DFT results

Q: What does ωB97M-V//ωB97X-D3(BJ) give for the gas-phase dissociation TiCl2(OEt) → TiCl2 + OEt (remark: not checked against measurements; unsure, as CCSD(T) disagrees; a structure keeps a stray imaginary mode)?
A: The BDE at 0 K is 4.41 eV.

Task: estimate the B2GP-PLYP-D3(BJ)//ωB97X-D3(BJ) result for the splitting of a free Si(CF$_3$)Cl$_2$ molecule into neutral Si(CF$_3$)Cl and Cl fragments (remark: not checked against measurements).
Answer: BDE at 0 K 3.23 eV

Task: estimate the B2GP-PLYP-D3(BJ)//ωB97X-D3(BJ) result for the gas-phase dissociation MoCl4(NEtMe) → MoCl3(NEtMe) + Cl (remark: not checked against measurements).
Answer: BDE at 0 K 2.48 eV

Task: estimate the PBE0-D3(BJ)//ωB97X-D3(BJ) result for the gas-phase dissociation GeCpMe3 → GeMe3 + Cp (remark: not checked against measurements).
Answer: BDE at 0 K 2.70 eV

Q: What does B2GP-PLYP-D3(BJ)//ωB97X-D3(BJ) give for the gas-phase dissociation GaMe(AsH3) → Ga(AsH3) + CH3 (remark: not checked against measurements)?
A: The BDE at 0 K is 2.56 eV.

Task: estimate the r2SCAN-D4//ωB97X-D3(BJ) result for the gas-phase dissociation SiEt(NMe2)2 → Si(NMe2)2 + C2H5 (remark: not checked against measurements).
Answer: BDE at 0 K 1.61 eV

Task: estimate the B2GP-PLYP-D3(BJ)//ωB97X-D3(BJ) result for the gas-phase dissociation nPrCOOH → CH2C(O)OH + C2H5 (parent molecule: butyric acid) (remark: not checked against measurements).
Answer: BDE at 0 K 3.52 eV

Task: estimate the PBE0-D3(BJ)//ωB97X-D3(BJ) result for the gas-phase dissociation GaCl(OH) → Ga(OH) + Cl (remark: not checked against measurements).
Answer: BDE at 0 K 2.23 eV